[hybrid DFT (HSE06)] (NO)(BF3)(B2F7) (space group P1): theoretical Eg = 5.28 eV
[DFT (r2SCAN)] RaAg (space group Cmcm): bulk modulus = 20 GPa
[an optimally tuned hybrid with spin-orbit coupling] CsW3Br3Cl4 (space group R3): theoretical Eg = 4.50 eV
[r²SCAN+rVV10] Ba2PtIn2As3 (10-12) (space group P-6m2): E_surf = 0.86 J m-2
[hybrid DFT (HSE06)] In3AsTe3 (space group Cm): theoretical minimum direct energy gap = 0.45 eV
[DFT (r2SCAN)] Ni3Pt (0001) (space group P63/mmc): E_vac − EF = 4.88 eV
[r²SCAN+U] ZnMn3Al8O16 (space group P-4m2): theoretical Eg = 3.49 eV
[hybrid DFT (HSE06)] Sc2Ga2O5 (space group P63/mmc): net spin moment = 0.00 μ_B/atom
[Boltzmann equation in r²SCAN] CaPt3O6 (space group C2/m): off-diagonal share of the lattice thermal conductivity at 300 K from r2SCAN Boltzmann transport = 1.00 %, max-to-min anisotropy ratio of the phonon thermal conductivity at 300 K from r²SCAN BTE calculations = 4.46, worst-direction phonon thermal conductivity kph at 300 K (Boltzmann transport, r2SCAN) = 6.19 W/m-K, mean phonon Γ/ω at 300 K (r2SCAN BTE) = 0.80 %, BTE-calculated mean phonon thermal conductivity κph at 300 K using the r²SCAN functional = 18.96 W/m-K
[DFT (r2SCAN)] TiW (space group Cmmm): cell volume per atom = 16.1 Å³ per atom
[r²SCAN+rVV10] Tl5SrTiVS8 (012) (space group P21212): E_surf = 0.32 J m-2
[r²SCANh] Ge2WO6 (space group Cc): E_form = -1.81 eV atom⁻¹
[DFT (r2SCAN)] Cs8Sb (space group I4/m): lowest of the three principal plasma energies = 1.20 eV, Ep,mid/Ep,max of the three principal plasma energies = 0.47, flat-surface solar absorptance = 63 %, visible light transmittance of a film 200 nm thick = 4 %, LSPR quality factor −ε′/ε″ (λ = 555 nm) = 0.00, optical reflectivity at a wavelength of 555 nm = 17 %
[DFT (r2SCAN)] MnFe2Rh (space group F-43m): volumetric mass density = 8.48 g cm⁻³, E_hull (compound itself excluded from the hull) = 156 meV atom⁻¹, cohesive energy (E_coh) = 4.57 eV atom⁻¹, electronic DOS g(EF) = 0.97 per eV per atom
[r²SCAN+rVV10] ZrTe2Br5 (10-1) (space group C2/m): E_surf = 0.19 J m-2
[hybrid DFT (HSE06)] Ba2AgAs (space group Fm-3m): theoretical Eg = 0.49 eV
[DFT (r2SCAN)] Tl2Pb3O4 (space group C2/c), temperature: 300: lattice thermal conductivity along the most conductive direction at 300 K (BTE, r2SCAN) = 1.26 W/m-K, average LTC at 300 K excluding isotope scattering, from r2SCAN Boltzmann transport calculations = 0.88 W/m-K, four-phonon contribution to the total scattering rate of heat-carrying phonons at 300 K (BTE, r2SCAN) = 14.6 %, thermal-conductivity-weighted median phonon mean free path at 300 K from r2SCAN BTE calculations = 9.3 nm, lattice thermal conductivity along the a axis at 300 K from the Boltzmann transport equation with r2SCAN = 1.02 W/m-K, b-axis lattice thermal conductivity at 300 K from the Boltzmann transport equation with r2SCAN = 0.50 W/m-K
[DFT (r2SCAN)] Zr6RuOs2 (space group I4/mcm), (100) surface: E_vac − EF = 3.70 eV
[DFT (r2SCAN)] BaYbFe6Pt2Sb24 (space group R-3), temperature: 300: lattice thermal conductivity along the most conductive direction at 300 K (BTE, r2SCAN) = 1.46 W/m-K, average LTC at 300 K excluding isotope scattering, from r2SCAN Boltzmann transport calculations = 1.36 W/m-K, four-phonon contribution to the total scattering rate of heat-carrying phonons at 300 K (BTE, r2SCAN) = 12.7 %, thermal-conductivity-weighted median phonon mean free path at 300 K from r2SCAN BTE calculations = 10.0 nm, lattice thermal conductivity along the a axis at 300 K from the Boltzmann transport equation with r2SCAN = 1.30 W/m-K, b-axis lattice thermal conductivity at 300 K from the Boltzmann transport equation with r2SCAN = 1.30 W/m-K
[r²SCAN+rVV10] ordered PbSe0.75S0.25 (space group Pm-3m): cell volume per atom = 28.3 Å³ per atom
[DFT (r2SCAN)] SrBi2Ti2Nb2O12 (space group P-4m2): volumetric mass density = 6.62 g cm⁻³, E_hull (compound itself excluded from the hull) = 220 meV atom⁻¹, cohesive energy (E_coh) = 5.85 eV atom⁻¹, electronic DOS g(EF) = 0.45 per eV per atom
[DFT (r2SCAN)] Zr3S4 (space group Cmmm): Ep,mid/Ep,max of the three principal plasma energies = 0.81, flat-surface solar absorptance = 37 %, visible light transmittance of a film 10 nm thick = 65 %, LSPR quality factor −ε′/ε″ (λ = 633 nm) = 1.44, optical reflectivity at a wavelength of 633 nm = 69 %, 633 nm reflectivity contrast between light polarizations = 5 points
[r²SCAN+U] TiVO3 (01-12) (space group R3c) (remark: may be polar): E_surf = 1.45 J m-2
[DFT (r2SCAN)] Ag2TeO3 (space group P21/c): E_form = -0.66 eV atom⁻¹